Computed values

When the (001) scheelite scandium vanadate surface (thickness t = 13.2 Å) is calculated with vdW-DF-cx, the ionisation energy is 7.9 eV. When the (100) surface of Nb3Al8 (C2/m) (9.2 Å film) is calculated with vdW-DF2, the density of electronic states g(E) within roughly 0.2 eV on either side of the Fermi level is 0.457 states/eV per atom.